ωB97X-D3(BJ) predicts that the insertion NbBr5(g) + SiH2(g) → Nb(SiH2Br)Br4(g) (remark: the bond is only partly broken in the product) has a Hirshfeld charge on Nb in the product of 0.49 e and a Hirshfeld charge on Si in the product of 0.16 e.

ωB97X-D3(BJ) gives the insertion NbF5(g) + SiH2(g) → Nb(SiH2F)F4(g) a Hirshfeld charge on Nb in the product of 0.96 e and a Hirshfeld charge on Si in the product of 0.28 e.